At the r²SCAN+U level, Na3CoO4 (Pmn21, #31) shows a density of 2.75 g/cm³ and an energy above competing phases of 114 meV/atom.